Task: estimate the r2SCAN+rVV10 + harmonic transition-state theory on rescaled rev-vdW-DF2 geometries and vibrations result for inward diffusion of Si at the Cu(100) surface (1.7 Si atoms/nm², from its most stable site on the surface to that 2.15 to 4.3 Å deep) (remark: not checked against measurements; a whole plane shifted sideways, so it may depend on the slab's size; the saddle leads to a state with a displaced host atom).
Answer: log₁₀[k(200 °C)/s⁻¹] -18.6, log₁₀[k(300 °C)/s⁻¹] -13.1 and log₁₀[k(400 °C)/s⁻¹] -9.3

Q: What does RPBE + harmonic transition-state theory on rescaled rev-vdW-DF2 geometries and vibrations give for outward O diffusion at stepped Ru(10$\bar{1}$5) (O_sub → O_ads between lowest-energy sites, starting depth ≤ 2.15 Å, weakest-bound of 15 adatoms per cell (14.8 nm⁻²), the rest coadsorbed) (remark: not checked against measurements; the highest saddle may be that of a move along the surface)?
A: The log₁₀[k(200 °C)/s⁻¹] is 7.1, the log₁₀[k(300 °C)/s⁻¹] is 8.2 and the log₁₀[k(400 °C)/s⁻¹] is 8.9.

Task: estimate the r2SCAN+rVV10 + harmonic transition-state theory on rescaled rev-vdW-DF2 geometries and vibrations result for outward N diffusion at stepped Rh(211) (7 N adatoms per cell (9.9 per nm²), the least tightly bound one going from its lowest-energy absorbed state 2.15–4.3 Å deep to the lowest-energy one up to 2.15 Å deep, the rest staying on the surface) (remark: not checked against measurements; the slab may have a lower magnetic state; metastable, as a structure with another adatom moved lies lower; a whole plane shifted sideways, so it may depend on the slab's size).
Answer: log₁₀[k(200 °C)/s⁻¹] 3.1, log₁₀[k(300 °C)/s⁻¹] 4.8 and log₁₀[k(400 °C)/s⁻¹] 6.1

Task: estimate the rev-vdW-DF2 + harmonic transition-state theory result for in-diffusion of N at Si/Ti-terminated C54-TiSi$_2$(131) (a < b < c setting, N coverage 1.4 nm⁻², inward, lowest-energy surface site → lowest-energy site ≤ 2.15 Å deep) (remark: not checked against measurements).
Answer: log₁₀[k(200 °C)/s⁻¹] -1.1, log₁₀[k(300 °C)/s⁻¹] 1.4 and log₁₀[k(400 °C)/s⁻¹] 3.1